DFT results

At the r2SCAN+rVV10 level, SnAs2S [P21/m] shows a magnetization M of 0.0 Bohr magnetons per atom. According to PBE, ThRuIn5 [P4/mmm] has a magnetization M of 0.0 Bohr magnetons per atom. According to r2SCAN+rVV10, Cs2ZrSnTe4 [C2/c] has a magnetization M of 0.0 Bohr magnetons per atom. At the r2SCAN level, MoNbH<sub>4</sub> [P4/mmm] shows a magnetization M of 0.0 Bohr magnetons per atom.